First-principles data

Task: estimate the r2SCAN result for ZrScSe2 [No. 44].
Answer: bulk elastic modulus 104 GPa

Task: estimate the r²SCAN+rVV10 result for TlMnPuSe3 [Cmcm].
Answer: CBM effective mass 9.30 m₀

Task: estimate the r2SCAN result for Zn7Au2Ag2 [No. 12].
Answer: EFG Vzz (Ag) 1.87 ×10²¹ V/m² and (Vxx − Vyy)/Vzz at the Ag site 0.45

Q: What does r2SCAN give for LaZn4 [I4/mmm]?
A: The imaginary part of the dielectric constant due to interband transitions at 0.5 eV is 73, the imaginary part of the dielectric constant due to interband transitions at 0.75 eV is 51, the imaginary part of the dielectric constant due to interband transitions at 1 eV is 32, the imaginary part of the dielectric constant due to interband transitions at 1.25 eV is 25, the imaginary part of the dielectric constant due to interband transitions at 1.5 eV is 19 and the imaginary part of the dielectric constant due to interband transitions at 2 eV is 16.

Q: What does r2SCAN give for Zr6PdN4 [No. 63]?
A: The PDOS(EF) of palladium 4d orbitals per eV per atom of Pd is 0.23, the PDOS(EF) of zirconium 4d orbitals per eV per atom of Zr is 0.51 and the PDOS(EF) of nitrogen 2p orbitals per eV per atom of N is 0.091.

Q: What does r²SCAN+rVV10 give for Rb2Mg3GeP4 [C222]?
A: The formation energy per atom is -0.65 eV atom⁻¹.

Q: What does r2SCAN give for Ta3PuRb2O12 [No. 166]?
A: The effective mass of conduction electrons within the a–b plane is 2.5 m₀ and the me*[001] is 1.4 m₀.

Q: What does r2SCAN give for Au4BaGe3 [No. 123]?
A: The unscreened intraband plasma energy is 4.95 eV, the minimum unscreened ħω_p over polarizations is 4.09 eV, the energy of the lowest-lying plasmon is 11.70 eV, the localized surface plasmon resonance quality factor −ε1/ε2 at 633 nm is 0.01, the opaque-surface solar absorptance α_sol is 40 % and the luminous transmittance of a 10 nm thick film is 24 %.

Q: What does r2SCAN give for PdHfAs [No. 139]?
A: The EFG Vzz (Hf) is -11.9 ×10²¹ V/m², the (Vxx − Vyy)/Vzz at the Hf site is 0.00, the magnitude of e²qQ/h at the Hf site is 970 MHz, the highest pure quadrupole resonance frequency of hafnium is 208 MHz, the EFG Vzz (As) is 5.96 ×10²¹ V/m² and the (Vxx − Vyy)/Vzz at the As site is 0.00.

Q: What does r2SCAN give for ZrAu6Al [C2/m]?
A: The EFG Vzz (Zr) is 2.91 ×10²¹ V/m², the (Vxx − Vyy)/Vzz at the Zr site is 0.62, the magnitude of e²qQ/h at the Zr site is 12.4 MHz, the highest pure quadrupole resonance frequency of zirconium is 3.49 MHz, the EFG Vzz (Al) is -1.40 ×10²¹ V/m² and the (Vxx − Vyy)/Vzz at the Al site is 0.52.

Task: estimate the r2SCAN result for NiSnS [Pca21].
Answer: imaginary part of the dielectric constant due to interband transitions at 0.5 eV 8.6, imaginary part of the dielectric constant due to interband transitions at 0.75 eV 12, imaginary part of the dielectric constant due to interband transitions at 1 eV 18, imaginary part of the dielectric constant due to interband transitions at 1.25 eV 18, imaginary part of the dielectric constant due to interband transitions at 1.5 eV 22 and imaginary part of the dielectric constant due to interband transitions at 2 eV 28

Task: estimate the r2SCAN result for Ag2Na3KAs2 [No. 6].
Answer: energy separation between the two highest valence bands 0.07 eV